According to r²SCAN, Ga2SiO5 (P21/m) has a theoretical least direct gap of 4.12 eV.

According to r²SCAN, orthorhombic RuB3 (ruthenium boride) (Pmm2, #25) has a magnetic moment of 0.00 μB/atom.

According to spin-polarised G₀W₀@r2SCAN, orthorhombic Y2CuFeO5 (yttrium copper iron oxide) (Pmn21, #31) (start: r²SCAN) has a margin from the conduction edge up to the lowest empty d level by G0W0 from r2SCAN of 0.00 eV.

According to r²SCAN, the (11-1) facet of monoclinic Fe2 Ge1 O5 (P2/m, #10) has a surface energy of 1.14 J/m2.

According to r2SCAN+U, orthorhombic Ca2VO4 (calcium vanadium oxide) (Cmce, #64) has a theoretical band gap of 0.14 eV.

At the r2SCAN+rVV10 level, monoclinic YRu3P4 (yttrium ruthenium phosphide) (Pc, #7) shows a formation energy of -0.80 eV/atom.

According to r2SCAN+U, Cu2FeF6 (P21) has a volume of 11.7 Å³/atom.

According to r2SCAN+U+rVV10, orthorhombic KFeBr3 (potassium iron bromide) (Pnma, #62) has a magnetic moment of 0.00 μB/atom.

According to r2SCAN+rVV10, trigonal Cu2ReCl6 (copper rhenium chloride) (P-3, #147) has a formation energy of -0.79 eV/atom.

According to r2SCAN+rVV10, MnSc2Se4 (Fd-3m) has a density of 4.51 g/cm³ and a cohesive energy of 4.92 eV/atom.

At the r²SCAN level, the (02-21) facet of rhombohedral Li2RuNbO6 (lithium ruthenium niobium oxide) (R3, #146) (remark: may be polar) shows a surface energy of 1.21 J/m2.

According to r²SCAN, cubic Na6Ta3Cl13 (sodium tantalum chloride) (Fm-3m, #225) has a volume of 26.7 Å³/atom.